{"compound": "NaOCN", "space_group": "R3m", "method": "HSE06", "computed least direct gap [eV]": 6.14}
{"compound": "ZrRuZn4(111) surface", "space_group": "F-43m", "method": "r2SCAN", "remark": "may be polar", "surface energy [J/m2]": 1.79}